{"formula": "SrHOBr", "sg": "C2/m", "case": "N dopant on an O site, 1 out of 8", "xc": "evGW@r2SCAN", "computed HOMO-LUMO gap [eV]": 4.956}
{"formula": "Ti6Al2O", "sg": "Fm-3m", "case": "Pb dopant on a Ti site, 1 out of 24", "xc": "HSE06", "computed HOMO-LUMO gap [eV]": 0.000}
{"formula": "Sn2Si2Ge3", "sg": "P1", "case": "neutral Si vacancy (site 2 of 4), 42 atoms/cell", "xc": "r2SCAN", "computed HOMO-LUMO gap [eV]": 0.000}
{"formula": "ordered Mg0.75Zn0.25O", "sg": "P4/nmm", "case": "F dopant on an O site (site 1 of 4), 6.25% F substitution", "xc": "HSE06", "computed HOMO-LUMO gap [eV]": 0.000}
{"formula": "fergusonite LaNbO4", "case": "In dopant on a Nb site, 1 out of 4", "xc": "r2SCAN50", "computed HOMO-LUMO gap [eV]": 6.174, "total magnetic moment per cell [μB]": 2, "largest on-site spin moment [μB]": 0.886}
{"formula": "Rb2NiBr4Cl2", "sg": "I4/mmm", "case": "Co substituting for Ni, 1 in 4", "xc": "PBEsol", "remark": "doubtful: the moment doesn't fit the electron count, so bands are partly filled on this k-mesh", "computed HOMO-LUMO gap [eV]": 0.000}
{"formula": "Ca2MnSnSe4", "sg": "P2/m", "case": "neutral Se vacancy (next to 3 Ca, 1 Mn and 2 Sn), 32 atoms/cell", "xc": "r2SCAN", "computed HOMO-LUMO gap [eV]": 0.532}
{"formula": "Si", "sg": "Ia-3", "case": "Ti substituting for Si, 1 in 64", "xc": "LDA", "computed HOMO-LUMO gap [eV]": 0.036}
{"formula": "B8N3P4As", "sg": "Pmm2", "case": "Zn dopant on a B site (site 1 of 6), 6.25% Zn substitution", "xc": "PBEsol", "computed HOMO-LUMO gap [eV]": 0.000}
{"formula": "La2NiPtO6", "sg": "C2/m", "case": "Cu dopant on a Ni site, 1 out of 4", "xc": "r2SCANh", "remark": "not the ground state", "computed HOMO-LUMO gap [eV]": 1.467, "total magnetic moment per cell [μB]": 7, "largest on-site spin moment [μB]": 1.694}
{"formula": "orthorhombic SiSe2", "sg": "Ibam", "case": "Ir substituting for Si, 1 in 12", "xc": "HSE06+D3(BJ)", "computed HOMO-LUMO gap [eV]": 1.150, "total magnetic moment per cell [μB]": 1, "largest on-site spin moment [μB]": 0.450}
{"formula": "BaBiO3", "sg": "R3", "case": "neutral Bi vacancy (site 1 of 2), 30 atoms/cell", "xc": "PBEsol", "computed HOMO-LUMO gap [eV]": 0.000}
{"formula": "AuOCl", "sg": "R-3", "case": "H dopant on an O site, 1 out of 12", "xc": "PBEsol+D3", "computed HOMO-LUMO gap [eV]": 0.171}
{"formula": "In2PSb", "sg": "Pm", "xc": "MS0", "computed HOMO-LUMO gap [eV]": 0.000}
{"formula": "La2BiSbTe2", "sg": "P-4m2", "case": "neutral Bi-on-La antisite, 24-atom cell", "xc": "r2SCAN+D3(BJ)-ATM", "computed HOMO-LUMO gap [eV]": 0.000}
{"formula": "Hg4SSe2Te", "sg": "P1", "xc": "HISS", "computed HOMO-LUMO gap [eV]": 0.191}
{"formula": "Na7PbLi8S8", "sg": "C2/m", "case": "close pair", "xc": "PBEsol0", "computed HOMO-LUMO gap [eV]": 2.148}
{"formula": "Ruddlesden-Popper Sr3Mn2O7", "case": "Re dopant on a Mn site, 1 out of 8", "xc": "HSE06", "remark": "not the ground state; doubtful: the moment doesn't fit the electron count, so bands are partly filled on this k-mesh", "computed HOMO-LUMO gap [eV]": 0.000, "total magnetic moment per cell [μB]": 23.5, "largest on-site spin moment [μB]": 3.340}
{"formula": "BaAuSbTe3", "sg": "P21/m", "case": "neutral interstitial Ba, 24 atoms/cell", "xc": "PBEsol", "computed HOMO-LUMO gap [eV]": 0.000}
{"formula": "Ba2LaRuO6", "sg": "P-1", "case": "neutral O vacancy (site 3 of 3), 30-atom cell", "xc": "HSE06", "remark": "not the ground state", "computed HOMO-LUMO gap [eV]": 0.219, "total magnetic moment per cell [μB]": 7, "largest on-site spin moment [μB]": 1.835}
{"formula": "In5Al2As7", "sg": "P1", "case": "neutral Al vacancy (site 2 of 2), 28 atoms/cell", "xc": "PBEsol", "computed HOMO-LUMO gap [eV]": 0.000}
{"formula": "hexagonal-diamond Ge", "sg": "P63/mmc", "case": "substitutional Li impurity, 1.39% Li substitution", "xc": "r2SCAN", "computed HOMO-LUMO gap [eV]": 0.000}
{"formula": "Ag2In2S3Se", "sg": "C2", "case": "Cl dopant on a S site (site 1 of 2), 1 out of 12", "xc": "rVV10", "computed HOMO-LUMO gap [eV]": 0.000}
{"formula": "SO3", "sg": "P21/c", "case": "Sb substituting for S, 1 in 8", "xc": "HISS", "computed HOMO-LUMO gap [eV]": 3.541, "total magnetic moment per cell [μB]": 1, "largest on-site spin moment [μB]": 0.861}
{"formula": "BaRuSbO6", "sg": "P312", "case": "neutral O vacancy, 27 atoms/cell", "xc": "HSE06", "computed HOMO-LUMO gap [eV]": 0.953, "total magnetic moment per cell [μB]": 7, "largest on-site spin moment [μB]": 2.119}
{"formula": "chalcopyrite ZnSnAs2", "case": "Sc dopant on a Zn site, 10% Sc substitution", "xc": "rev-vdW-DF2", "computed HOMO-LUMO gap [eV]": 0.000}
{"formula": "TiSnS4", "sg": "P-3m1", "case": "Al dopant on a Ti site, 25% Al substitution", "xc": "LDA", "computed HOMO-LUMO gap [eV]": 0.000}
{"formula": "InGa3Al2As6", "sg": "P1", "case": "neutral As vacancy (site 6 of 6), 24 atoms/cell", "xc": "PBEsol", "computed HOMO-LUMO gap [eV]": 0.000}
{"formula": "RaCo2F6", "sg": "P-31m", "xc": "HSE06", "computed HOMO-LUMO gap [eV]": 5.044, "largest on-site spin moment [μB]": 2.778}
{"formula": "hexagonal GaTe", "sg": "P63/mmc", "case": "P substituting for Ga, 25% P", "xc": "HSE06+D3(BJ)", "computed HOMO-LUMO gap [eV]": 0.000}
{"formula": "CaAsSe3", "sg": "P1", "case": "Sb substituting for Se (site 4 of 6), 1 in 18", "xc": "PBEsol", "computed HOMO-LUMO gap [eV]": 0.000}
{"formula": "Ga2Al2P3Sb", "sg": "P3m1", "case": "Ge dopant on an Al site (next to 3 P and 1 Sb), 25% Ge substitution", "xc": "r2SCAN", "computed HOMO-LUMO gap [eV]": 0.000}